At the hybrid DFT (HSE06) level, trigonal MgCoF$_{6}$ [P$\bar{3}$1c, trigonal] shows a computed band gap of 3.5 eV. According to hybrid DFT (HSE06), tetragonal SrMnNiP$_{2}$ [I$\bar{4}$m2, tetragonal] has a computed band gap of 0.0 eV. At the hybrid DFT (HSE06) level, trigonal Y$_{3}$SbTe$_{2}$ [P$\bar{3}$m1, trigonal] shows a computed band gap of 0.0 eV. According to hybrid DFT (HSE06), monoclinic NaGeSbO$_{5}$ [C2/c, monoclinic] has a computed band gap of 4.1 eV. According to hybrid DFT (HSE06), BiRuTe [P21/c] has a computed band gap of 0.8 eV. At the DFT (r2SCAN) level, monoclinic LiCaNpO$_{5}$ [C2/c, monoclinic] shows a computed band gap of 1.2 eV. At the DFT (r2SCAN) level, tetragonal CsAg$_{2}$Ca$_{2}$F$_{7}$ [I4/mmm, tetragonal] shows a computed band gap of 1.9 eV. At the DFT (r2SCAN) level, orthorhombic Mg$_{6}$Rh$_{5}$Pd [Cmmm, orthorhombic] shows a computed band gap of 0.0 eV. At the hybrid DFT (HSE06) level, hexagonal CrTe$_{2}$ [P6$_{3}$mc, hexagonal] shows a computed band gap of 0.0 eV. According to hybrid DFT (HSE06), monoclinic Ag$_{2}$ZnCoF$_{6}$ [P2$_{1}$/c, monoclinic] has a computed band gap of 3.0 eV. According to hybrid DFT (HSE06), orthorhombic KCuPaTe$_{3}$ [Cmcm, orthorhombic] has a computed band gap of 1.8 eV. According to hybrid DFT (HSE06), trigonal Ac$_{3}$Ga$_{2}$RhO$_{9}$ [P$\bar{3}$m1, trigonal] has a computed band gap of 3.2 eV.